Crystal  Case  Functional  Remark  Integrated IR intensity of a single line as high as the loss peak, per cell [km/mol]
β-Si3N4(0001) with 6.0 NH2 and 6.0 NH per nm²  loss peak (mostly the antisymmetric N-H stretch of weakly hydrogen-bonded NH2 bonded to Hf and Si) in the infrared difference spectrum (after less before, reacting groups only, field normal to the surface, 20 cm-1 line width) of the step N-HfCl3* + NH3 → N-HfCl2(NH2)* + HCl (earlier: HfCl4 binds at N-H and loses Cl as HCl), 1.5 nm² cell  r2SCAN+rVV10  not checked against measurements; the product may have lower forms  12